Simulation summary

crystal, symmetry, theory, calculated smallest valence-to-conduction band separation at the same k-point [eV]
barium sulfide BaS2, I4/mcm, HSE06, 2.71
Ba2LaSbO6, R-3, HSE06, 5.93